| Compound | System | Theory | Remark | Most negative segregation energy among the sites, from the most stable site in bulk Ru (negative = attractive) [eV] |
|---|---|---|---|---|
| Ti at the (11-24)[1-100] symmetric tilt grain boundary in hcp Ru | 1.55 solute atoms per nm² | RPBE | the same calculation in r2SCAN missed its lab check | -0.38 |